Simulation summary

Calculations on YBC2N2 (R-3m) with r2SCAN+rVV10 yield a magnetic moment per atom of 0.00 μB/atom.
Calculations on TaBi2O4F3 (Cm) with r2SCAN+D4 yield an atomic volume of 12.8 Å3/atom.
With r2SCAN+U, we obtain for V2KCsCl6 (P-6m2) a formation enthalpy of -1.91 eV per atom.
Calculations on MoSbF8 (C2/m) with r2SCAN+U yield an atomic volume of 13.4 Å3/atom.
With r2SCAN+rVV10, we obtain for Ni2TiSi2 (I4/mmm) (remark: the magnetic order is undecided) a magnetic moment per atom of 0.08 μB/atom.
With r2SCAN+U, we obtain for MoMgNaF6 (P-31c) (remark: the magnetic order is undecided) a maximum on-site magnetic moment of 1.76 Bohr magnetons, a magnetization of 0.32 T and an energy gain of the FM state over the most stable alternative spin configuration of 0.0 meV per magnetic atom.
With DFT-r2SCAN, we obtain for SnInNa (R-3) an atomic volume of 30.7 Å3/atom.
Calculations on BiP6F3 (P-1) with r2SCAN+rVV10 yield a formation energy with respect to competing phases of 47 meV/atom and a cohesion energy of 3.67 eV per atom.
Calculations on Ga2FeO4 (I4_1/amd) with r2SCAN+U+rVV10 yield an atomic volume of 10.5 Å3/atom.
With DFT-PBE, we obtain for Ni3W2NbB3 (Amm2) a theoretical density of 11.55 g/cm³, a formation energy with respect to competing phases of 89 meV/atom, a cohesion energy of 6.68 eV per atom and a density of states at the Fermi energy of 0.69 per eV per atom.
With DFT-HSE06, we obtain for Hg3O2Cl2 (I2_13) a theoretical energy band gap of 2.33 eV.
Calculations on gadolinium arsenide (Fm-3m) with DFT-PBE yield a maximum on-site magnetic moment of 6.94 Bohr magnetons, a magnetization of 1.59 T, a magnitude of the spin polarisation of the Fermi-level density of states of 49 % and an energy gain of the FM state over the most stable alternative spin configuration of 1 meV per magnetic atom.
Calculations on LiC2N3 (Cmc2_1) with DFT-r2SCAN yield a G of 244 GPa and an E of 582 GPa.
With r2SCAN+U, we obtain for MnBeCl4 (I-4) an atomic volume of 25.0 Å3/atom.
Calculations on VIr5P (P4/mmm) with DFT-r2SCAN yield a theoretical density of 17.59 g/cm³, a formation energy with respect to competing phases of 39 meV/atom, a cohesion energy of 6.72 eV per atom and a density of states at the Fermi energy of 0.37 per eV per atom.
With DFT-HSE06, we obtain for Y2GeCl2 (R-3m) a theoretical energy band gap of 0.49 eV.